First-principles data

amorphous Ru54W36N10, melt-quenched, atoms at rest | LDA + Kubo-Greenwood on PBEsol geometries (remark: the same calculation in r2SCAN missed its lab check on glasses; not fully relaxed; a learned potential made the glass) | residual resistivity: 125 micro-ohm cm